Computed values

In₄Al₃Sb₇ (space group R3m), (0001) biaxial strain, ε = +3% / HSE06 / theoretical electronic band gap 0.55 eV
Zr₂S₃Se (space group C2/m) / HSE06+D3(BJ) / theoretical electronic band gap 1.21 eV
Na₂ThSb₂ (space group P3̄m1), +2.25% [11̄00]/[112̄0] shear strain / HISS / theoretical electronic band gap 1.25 eV
CsRbSb₂O₅ (space group P1), in the unit cell of CsRbBi₂O₅ / r²SCAN / theoretical electronic band gap 3.33 eV
KCdCO₃H (space group P6̄m2) / r²SCAN / theoretical electronic band gap 1.97 eV
2H-SnS2 (space group P-3m1), +2.4% shear strain between [1-100] and [11-20] / r²SCAN0 / theoretical electronic band gap 3.20 eV [lab value: unstrained SnS2 (P-3m1): band gap 2.2 eV (298 K, direct)]
VAu (space group P4/mmm) / AM05 / theoretical electronic band gap 0.00 eV
Rb₅AgO₂Te (space group P4/mmm) / MS2 / theoretical electronic band gap 1.61 eV
PbBiSbTe₄ (space group P2₁/m) / r²SCANh / theoretical electronic band gap 1.00 eV
Ca₂HfTiO₆ (space group P4/mbm) / GW (G0W0 from r²SCAN) / theoretical electronic band gap 4.13 eV
Fe₅RuPd₄ (space group Cmmm), (100) biaxial strain, ε = -3% / PBEsol / theoretical electronic band gap 0.00 eV
Nb₂FeIr₂CoAl₂ (space group P4̄m2) / HSE06 (remark: doubtful) / theoretical electronic band gap 0.32 eV
WSTe (space group F-43m) / HSE06 / theoretical electronic band gap 0.00 eV
ScCr₂B₆ (space group P6/mmm) / r²SCAN / theoretical electronic band gap 0.00 eV
Pb₇SSe₅Te (space group R3m), uniaxially strained by +3% along [0001] / HSE06 / theoretical electronic band gap 0.62 eV
Mg₂Al₂Se₅ (space group P3̄m1), under an applied pressure of 3 GPa / HSE06+D3 / theoretical electronic band gap 2.35 eV